Computed values

According to self-consistent phonons (a learned potential corrected by r²SCAN, on DFT's structure as the potential relaxed it when warm), orthorhombic CdNaSb (space group Pnma, No. 62) (temperature: 600) has a minimum T with no imaginary phonon modes (SCPH + r²SCAN-corrected MLIP) of 0.0 K and a lattice anharmonicity σ at 600 K (SCPH with an r²SCAN-corrected force field, zero-point effects omitted) of 0.41.